First-principles data

In₄SiS₄ (No. 9), -1% uniaxial deformation along [010] by HSE06 hybrid DFT → calculated E_gap 0.87 eV
MnNiSn (No. 194) by HISS → calculated E_gap 0.00 eV